Computed values

DFT-HSE06 gives Tl2O5C [#63] a calculated least direct gap of 1.80 eV.
DFT-r2SCAN predicts that Be3BaO4H [#31] has a calculated least direct gap of 5.07 eV.
DFT-HSE06 predicts that K4SnSe4 [Pnma] has a calculated least direct gap of 2.67 eV.
DFT-HSE06 predicts that Ga2AlAsSe3 [Cm] has a calculated least direct gap of 1.48 eV.
DFT-HSE06 gives Cd2Rb2O3 [#12] a calculated least direct gap of 2.15 eV.
DFT-HSE06 predicts that PbZrO3 [Pbam] has a calculated least direct gap of 3.85 eV.
DFT-HSE06 predicts that Ca2AsCl [#166] has a calculated least direct gap of 2.13 eV.
DFT-HSE06 predicts that Y2O2ICl [#99] has a calculated least direct gap of 4.82 eV.